Task: estimate the HSE06 result for the In–C complex (InSi–CSi) in diamond cubic Si (No. 227) (charge 0, spin 1/2, about Cs symmetry, nucleus: Si with 4 Si at 2.34 to 2.36 Å, 3.77 Å from the atom with the most spin, mean of 2 alike) (remark: the cell is far too small for this state; the isotropic part lacks core polarization).
Answer: principal ²⁹Si hyperfine value (smallest in size) 0.01 MHz, principal ²⁹Si hyperfine value (middle in size) 0.07 MHz and principal ²⁹Si hyperfine value (largest in size) -7.40 MHz

Q: What does r2SCAN give for interstitial C in RuAl (Pm-3m) (CsCl type structure, 108-site supercell)?
A: The Bader charge of C is -1.53 e, the shortest C-Al distance is 1.93 Å, the coordination number of C is 6, the relaxation volume is 8.6 Å³, the lowest principal value of the elastic dipole tensor is 8.6 eV and the middle principal value of the elastic dipole tensor is 8.6 eV.